First-principles data

TASK run on P on Si's site near the interface of nitrided SiO2 on the polar faces of 4H-SiC, 5.8 Å from interface 1 into the 4H-SiC, Si-face (0001) 4H-SiC in contact with nitrided SiO2 (remark: one site in one model; shallow levels aren't counted) finished: stable charge state q for all Fermi levels in the 4H-SiC gap = 1 e